First-principles data

Crystal  Symmetry  Case  Functional  Computed band gap [eV]
KRbSe2O8F2  P1  -1% biaxial strain in the (010) plane  r2SCAN  3.54